Formula  Functional  Result
Ir Σ11(113) GB with P substituted at its most open site  PET-MAD (a learned potential, grain ang: 18, relaxed ang: 12)  segregation energy normalised per defect -0.938 eV; interfacial energy of the grain boundary -0.759 J/m2; grain boundary expansion 1.28 Å
H hopping along O-Si⁴⁺-O at a Si(001)/SiO2 interface, model B (around 30: Si-O-Si 153° and 157°)  PET-MAD (a learned potential)  ΔE of the hop -0.190 eV; migration barrier height ΔE_m 1.24 eV
insertion SiCl(CH3) + H3Si–NH2 → H3Si–SiCl(CH3)–NH2  OrbMol (a learned potential, on PBE0 structures)  E(TS) − E(separated reactants) for insertion -19.74 kJ/mol; ΔE_r -191.95 kJ/mol
O/Mo(110) after exposure to 20 L of O2 at 450 K  the mean of r²SCAN and BEEF-vdW  differential O adsorption energy at the final coverage -3.62 eV; average adsorption energy per O atom -4.00 eV
O/Nb(110) after exposure to 1 L of O2 at 350 K  PET-MAD (a learned potential)  differential O adsorption energy at the final coverage -5.87 eV; average adsorption energy per O atom -5.86 eV
Si-site Sb at the junction of amorphous Ti0.62Si0.38 with Si (sample no. 2, layer 2, site no. 4, local environment: 1 Ti, 4 Si)  HSE06+SOC  ΔE_seg (bulk reference) -0.702 eV; change in electron Schottky barrier height -0.274 eV
B hopping along Si⁰-Si³⁺-O at a rough Si(001)/SiO2 interface (entry 1: Si-Si 2.35 Å, Si-O-Si 115°)  PET-MAD (a learned potential)  ΔE of the hop 0.296 eV; migration barrier height ΔE_m 1.33 eV
Si-site B at the junction of amorphous Ti0.33Si0.67 with Si (sample no. 3, layer 1, site no. 2, local environment: 1 Ti, 4 Si)  r²SCAN (VASP, relaxed)  ΔE_seg (bulk reference) -0.419 eV; change in electron Schottky barrier height -0.0179 eV; excess volume introduced by the dopant -18.5 Å^3
Σ7 twist (0001) grain boundary in Ru with S for its roomy atom and S for its tight atom  r²SCAN (CP2K, on a learned potential's structure)  RA product 0.6635 fΩ m²
oxygen on Sc(0001)  BEEF-vdW (Quantum ESPRESSO, free layers: 2, k points: 12, layers: 4)  adsorption energy of oxygen at a coverage of 1/4 ML -6.32 eV; work-function change Δφ at 1/4 monolayer 0.12 eV
Σ3(111) twin boundary in W with C occupying interstitial position 1  PET-MAD (a learned potential)  segregation energy normalised per defect -2.24 eV; interfacial energy of the grain boundary 0.304 J/m2; grain boundary expansion 0.428 Å
the insertion of AlBr into H3C-SiH3  CCSD(T) (Psi4, basis: jun-cc-pV(T+d)Z)  E(TS) − E(separated reactants) for insertion 181.05 kJ/mol; ΔE_r -64.73 kJ/mol; S–T gap of the attacking species 274.21 kJ/mol
O/Rh(111) after exposure to 6 L of O2 at 450 K  kinetic Monte Carlo on BEEF-vdW (Quantum ESPRESSO)  θ_O 0.36 ML
Si jump along O-Si⁴⁺-O around site 8 (Si-O-Si bond angles of 129° and 153°) in Si(110)/SiO2 interface model A strained by -0.1%  HSE06 (VASP, on a learned potential's structure)  formation energy with the atom's chemical potential taken in crystalline Si 3.78 eV; ΔE of the hop 2.41 eV
(10-13) grain boundary in ruthenium where C occupies void 1 and O replaces the host atom at the compressed site  PET-MAD (a learned potential)  segregation energy normalised per defect -0.726 eV; grain boundary expansion 0.903 Å
oxygen on a monolayer of Ir on Pt on Ir(111) at -1.3% strain  BEEF-vdW (VASP, free layers: 2, k points: 12, layers: 4)  adsorption energy of oxygen at a coverage of 1/4 ML -1.76 eV; adsorption energy E_ads of the O added between 1/4 and 1/2 ML -1.26 eV; adsorption energy of oxygen on increasing the coverage from 1/2 to 1 ML -0.0478 eV; work-function change Δφ at 1/4 monolayer 0.23 eV; perpendicular O vibrational frequency at 1/4 ML 514 cm⁻¹
phosphorus incorporated on the silicon site surrounded by 1 Ni, 2 Ge and 2 Si (plane 2, site 4) in sample 4 of Si0.5Ge0.5 contacted with amorphous Ni0.50(Si,Ge)0.50  r²SCAN (our DFT code, unrelaxed)  ΔE_seg (bulk reference) -0.871 eV; change in electron Schottky barrier height -0.242 eV
Cu Σ17(410) GB with interstitial S at site 1  PET-MAD (a learned potential, grain ang: 18, relaxed ang: 12)  segregation energy normalised per defect -0.578 eV; interfacial energy of the grain boundary 0.61 J/m2; grain boundary expansion 0.807 Å
O on the Pd(111)-supported Os monolayer with an interlayer of Ir (slab strained by +1.5%)  PET-MAD (a learned potential)  adsorption energy of oxygen at a coverage of 1/4 ML -3.96 eV; adsorption energy E_ads of the O added between 1/4 and 1/2 ML -3.17 eV; adsorption energy of oxygen on increasing the coverage from 1/2 to 1 ML -2.71 eV; perpendicular O vibrational frequency at 1/4 ML 486 cm⁻¹
a Σ13(510) grain boundary in Mo with S for its tight atom  PET-MAD (a learned potential)  segregation energy normalised per defect -1.84 eV; grain boundary expansion 0.638 Å
P hopping along Si⁰-Si³⁺-NH(for O) at a Si(110)/SiO2 interface, model C (entry 40: Si-Si 2.34 Å, Si-O-Si 140°)  PET-MAD (a learned potential)  formation energy with the atom's chemical potential taken in crystalline Si 2.88 eV; ΔE of the hop 0.872 eV
Ru bicrystal boundary on (21-30)  LDA (SIESTA, unrelaxed, minimal basis)  RA product 0.3991 fΩ m²
O2/V(110) system without coadsorbates  the mean of r²SCAN and BEEF-vdW  E_act (O2 diss.) 0.00 eV; dissociative adsorption energy of O2 -10.3 eV; Φ before O2 adsorption 4.93 eV
(11-22) grain boundary in Ru with C at interstitial sites 1 and 3  PET-MAD (a learned potential)  segregation energy normalised per defect -0.156 eV; interfacial energy of the grain boundary 0.324 J/m2; grain boundary expansion 0.636 Å